At the LAK on r²SCAN geometries level, a Zn atom (bonded to 3 O and 1 H; to 4 O without the defect; 2.14 Å from the defect) at an O vacancy holding one H (charge +1; as H on metal; the missing O was bonded to 1 Ga and 3 Zn; nearest metals Ga at 1.7 Å, Zn at 2.0 Å, Zn at 2.3 Å, Zn at 2.6 Å and Ga at 3.8 Å) in amorphous InGaZnO4 of low density (4.75 g/cm³) (remark: such values missed their lab check; a learned potential made the glass) shows a quadrupole coupling C_Q of ⁶⁷Zn of 43.8 MHz.